Computed values

orthorhombic Sn2Ag2CuCo3 (Pmm2)
functional: DFT-PBEsol
heat of formation: 0.18 eV/atom

hexagonal Au2PtIr (P-6m2)
functional: DFT-r2SCAN
heat of formation: 0.27 eV/atom

monoclinic TiZrSe2Te2 (Pm), freestanding sheet, 1-layer slab
functional: PET-MAD-S 1.6 (machine-learned potential)
remark: doubtful: it includes the strain energy of another functional's geometry
heat of formation: -1.15 eV/atom

rhombohedral AlScIn2O6 (R3)
functional: DFT (LDA)
remark: doubtful: it includes the strain energy of another functional's geometry
heat of formation: -2.71 eV/atom

Hg4TeSe3 (P-43m)
functional: DFT-PBEsol
remark: doubtful
heat of formation: -0.21 eV/atom

monoclinic W3GeSi5 (Cm)
functional: PET-OMAD-S (machine-learned potential)
heat of formation: -0.36 eV/atom

Pt2GeSi (Pmc21)
functional: DFT-PBEsol
remark: doubtful: it includes the strain energy of another functional's geometry
heat of formation: -0.57 eV/atom

monoclinic NbTa3AsP3 (Cm)
functional: DFT-PBE
heat of formation: -0.86 eV/atom

monoclinic SnGeSi10 (Pm)
functional: DFT-PBEsol
heat of formation: 0.05 eV/atom

trigonal AlGaAg2O4 (P-3m1)
functional: DFT-PBE
heat of formation: -1.60 eV/atom

monoclinic MoTaS2Te2 (Cm)
functional: PBE+D3(BJ)
heat of formation: -0.64 eV/atom

orthorhombic In3GaSbBi3 (Pmm2)
functional: DFT (LDA)
remark: doubtful: it includes the strain energy of another functional's geometry
heat of formation: 0.04 eV/atom

monoclinic InAl3GaSb5 (Cm)
functional: DFT-r2SCAN
heat of formation: -0.24 eV/atom

rhombohedral Zn4HgCd3Se8 (R3m)
functional: DFT-PBE
heat of formation: -0.59 eV/atom

Pd3Pt2NiGe3 (Pm)
functional: revTPSS
remark: doubtful: it includes the strain energy of another functional's geometry
heat of formation: -0.52 eV/atom

monoclinic Ge3Sn2SiN8 (Pm)
functional: DFT-PBE
heat of formation: 0.03 eV/atom

PdPb2 (I4/mcm)
functional: PET-OMAD-S (machine-learned potential)
heat of formation: -0.21 eV/atom

rhombohedral NbTaNaKO6 (R3m)
functional: DFT-PBE
heat of formation: -2.66 eV/atom

monoclinic Hg2ZnCd2MgO6 (Cm)
functional: DFT-PBEsol
heat of formation: -1.07 eV/atom

tetragonal TiHfMg2O6 (P4mm)
functional: SevenNet-l3i5 (machine-learned potential)
heat of formation: -2.81 eV/atom

rhombohedral AlInS3 (R3c)
functional: DFT-r2SCAN
remark: doubtful: it includes the strain energy of another functional's geometry
heat of formation: -0.95 eV/atom

monoclinic Ga2InScY2N6 (Cm)
functional: r2SCAN+SOC
remark: doubtful: it includes the strain energy of another functional's geometry
heat of formation: -0.97 eV/atom

NiAs (Cmc21)
functional: DFT-r2SCAN
remark: doubtful: it includes the strain energy of another functional's geometry
heat of formation: -0.30 eV/atom
measured: NiAs (P63/mmc): formation enthalpy = -73.3 kJ/mol (298.15 K)

orthorhombic VHfB4 (Immm)
functional: MS2
remark: doubtful: it includes the strain energy of another functional's geometry
heat of formation: -0.80 eV/atom